Simulation summary

Formula	Space group	Functional	Heat of formation [eV per atom]
cubic Ba₈Zr₇TaO₂₄	Pm3̄m	r²SCAN0	-3.6
GeNb2Te4	P21/c	r²SCAN+rVV10	-0.6